| compound | space group | case | functional | result |
|---|---|---|---|---|
| rhombohedral Cd₇Se₅Te₂ | R3m, rhombohedral | - | PET-OMat-S+D3(BJ) (machine-learned potential) | formation enthalpy -0.48 eV per atom |
| orthorhombic BaLaAgS₃ | Cmcm, orthorhombic | under uniaxial strain of +3% in the [001] direction | hybrid DFT (HSE06) | theoretical minimum vertical band gap 2.973 eV; E_strained − E_unstrained 4.925 meV per atom; axial stress under uniaxial loading (tensile positive) 1.936 GPa |
| tetragonal Mn₄Pd₃Ni | P4/mmm, tetragonal | - | DFT (PBEsol) | volume 13.8 A^3/atom |
| rhombohedral Rb₄BeAs₂ | R-3m, rhombohedral | - | SevenNet-l3i5 (machine-learned potential) | elastic modulus C44 2.83 GPa; Poisson's ratio νH in the Hill approximation 0.337; polycrystalline longitudinal sound velocity 2.571 km s⁻¹; S-wave velocity of the polycrystalline material 1.274 km s⁻¹; Debye temperature (elastic) 123.8 K |
| rhombohedral CaGa₂Sb₂O₇ | R32, rhombohedral | - | OFR2 | conduction-band effective mass 0.92 mₑ |
| monoclinic InAlTeS₂ | Cm, monoclinic | - | r²SCAN+rVV10 | volume 26.4 A^3/atom |
| orthorhombic ordered Sn₀.₆Si₀.₄ | Imm2, orthorhombic | uniaxial strain ∥ [010]: +1%, transverse dimensions constant | rMS-RPBEl | electronic density of states near the Fermi level (within about 0.2 eV) 0.034 states/eV per atom |
| rhombohedral Sr₂Au₃Ge | R-3m, rhombohedral | - | HSEsol | electronic density of states near the Fermi level (within about 0.2 eV) 0.345 states/eV per atom; Voigt–Reuss–Hill shear modulus 25.79 GPa; Hill Young's modulus EH 69.35 GPa; elastic modulus C11 114.7 GPa; elastic modulus C12 54.74 GPa; elastic modulus C13 56.58 GPa |